First-principles data

crystal  space group  method  result
Li5Ca9(BO3)7F2  P1, No. 1  r2SCAN meta-GGA  effective mass of holes at 13° to the b-axis 2.1 m₀; mh at 13° to the (001) plane normal 2.3 m₀; effective mass of holes at 3° to the bc-plane normal 8.2 m₀
LiInCl4  C2/m, No. 12  r2SCAN+rVV10  hole effective mass along a 1.2 m₀; b-axis hole mass mh,b 9.4 m₀; out-of-plane hole effective mass (⊥ ab) 25 m₀
KSb(CO3)2  C2/c  r2SCAN meta-GGA  hole effective mass along a 2.0 m₀; b-axis hole mass mh,b 3.1 m₀; out-of-plane hole effective mass (⊥ ab) 26 m₀
NH4(H3PO4)(H2PO4)  P2_1/c, No. 14  r2SCAN+rVV10  b-axis hole mass mh,b 20 m₀
Cs2Ga2TeS3  Cm, No. 8  r2SCAN+rVV10  effective mass of holes at 20° to the bc-plane normal 0.44 m₀; b-axis hole mass mh,b 2.5 m₀; mh* (20° from c) 2.7 m₀
C22H20N4O6  P-1, No. 2  r2SCAN+rVV10  hole mass 10° off [1−10] 22 m₀; mh at 9° to the (001) plane normal 42 m₀
CaLa2NpN4  Fmm2, No. 42  r2SCAN meta-GGA  hole effective mass along a 1.4 m₀; mh* (∥ c) 3.4 m₀; b-axis hole mass mh,b 7.0 m₀
UO2(OH)2  Cmce  r2SCAN+rVV10  mh* (∥ c) 1.4 m₀; hole effective mass along a 2.5 m₀; b-axis hole mass mh,b 4.1 m₀
K3La3ZrS8  R-3m  r2SCAN+rVV10  hole effective mass in the ab plane 1.6 m₀; mh* (∥ c) 5.0 m₀
NaCeO(PO4)  C2/c, No. 15  r2SCAN meta-GGA  mh* (∥ c) 1.0 m₀; mh* normal to the bc plane 15 m₀; b-axis hole mass mh,b 21 m₀
K3TiF6  P-1  r2SCAN+U  mh* along [110] 34 m₀
Gd2Si2O7  C2/m, No. 12  r2SCAN meta-GGA  mh* (35° from c) 2.3 m₀; b-axis hole mass mh,b 3.7 m₀; effective mass of holes at 35° to the bc-plane normal 4.2 m₀
AgZn(SeO4)2  C2/m, No. 12  r2SCAN meta-GGA  out-of-plane hole effective mass (⊥ ab) 1.6 m₀; b-axis hole mass mh,b 1.8 m₀; hole effective mass along a 3.1 m₀
NaAlP2O7  P2_1/c, No. 14  r2SCAN meta-GGA  mh* (5° from c) 1.9 m₀; b-axis hole mass mh,b 5.6 m₀; effective mass of holes at 5° to the bc-plane normal 13 m₀
RaAlSi5O2N7  P1, No. 1  r2SCAN meta-GGA  hole mass 12° off [01−1] 1.3 m₀; hole mass 4° off [1−1−1] 1.6 m₀; hole mass 12° off the a-axis 4.3 m₀
Na2TlGdI6  C2  r2SCAN+rVV10  mh at 15° to the (001) plane normal 1.0 m₀; b-axis hole mass mh,b 1.4 m₀; hole mass 15° off the a-axis 2.6 m₀
MgAl2O4  Cmcm  r2SCAN meta-GGA  hole effective mass along a 0.73 m₀; mh* (∥ c) 5.2 m₀; b-axis hole mass mh,b 28 m₀
AuSbCl6  P-1, No. 2  r2SCAN+rVV10  hole mass 7° off [1−10] 0.73 m₀; hole mass 14° off [11−1] 3.9 m₀; mh* (7° from c) 7.2 m₀
LaPSe4  P2_1/m, No. 11  r2SCAN+rVV10  b-axis hole mass mh,b 0.85 m₀; hole mass 15° off [10−1] 1.9 m₀; hole mass 19° off [101] 18 m₀
Li4CrSiO6  C2, No. 5  r2SCAN+U  hole mass 5° off [101] 1.9 m₀; b-axis hole mass mh,b 3.5 m₀; hole mass 4° off [10−1] 5.7 m₀
La3AsO3  R-3, No. 148  r2SCAN meta-GGA  hole effective mass in the ab plane 1.8 m₀; mh* (∥ c) 34 m₀
BaPbBe2F8  C2/m, No. 12  r2SCAN meta-GGA  b-axis hole mass mh,b 3.8 m₀; mh at 17° to the (001) plane normal 33 m₀
Ba4ErRu3O12  Cm, No. 8  r2SCAN meta-GGA  b-axis hole mass mh,b 9.4 m₀; hole mass 7° off [101] 32 m₀
CsHg2MnCl8  P-1, No. 2  r2SCAN+U+rVV10  mh* (10° from c) 6.0 m₀; hole mass 10° off the a-axis 9.4 m₀; mh* (8° from b*) 14 m₀
LiScOS  P21/c  r2SCAN meta-GGA  hole mass 2° off [10−1] 0.62 m₀; b-axis hole mass mh,b 2.1 m₀; mh* along [101] 5.4 m₀
SrCaPb2Cl8  P2/m, No. 10  r2SCAN+rVV10  mh at 18° to the (001) plane normal 0.91 m₀; hole mass 18° off the a-axis 2.4 m₀; b-axis hole mass mh,b 4.4 m₀
Rb2Na2CdP2  R-3m, No. 166  r2SCAN+rVV10  hole effective mass in the ab plane 2.9 m₀; mh* (∥ c) 1.8 m₀
CaOsF6  R-3  r2SCAN meta-GGA  mh* (∥ c) 19 m₀
CsRbHCl  R3m, No. 160  r2SCAN+rVV10  hole effective mass in the ab plane 7.3 m₀; mh* (∥ c) 44 m₀
CdSiTeO6  P-31c  r2SCAN meta-GGA  hole effective mass in the ab plane 4.7 m₀; mh* (∥ c) 3.1 m₀
Li2SbAsS4  Imma  r2SCAN meta-GGA  mh* (∥ c) 0.75 m₀; b-axis hole mass mh,b 1.1 m₀; hole effective mass along a 1.6 m₀
NaLiTlCl3  P2_1/m, No. 11  r2SCAN+rVV10  hole mass 8° off the a-axis 0.81 m₀; b-axis hole mass mh,b 3.6 m₀; mh at 8° to the (001) plane normal 9.2 m₀